When neutral W_Mo (site 2 of 2) in WTiMo2S8 [P3m1] (36-atom cell, from the pure elements) is calculated with r2SCAN+D3(BJ), the defect formation energy is 0.18 eV.

We ran r2SCAN+D3(BJ) on neutral V_Sb in HSbS2 [P-1] (32-atom cell, from the pure elements) and found that its defect formation energy is 2.78 eV.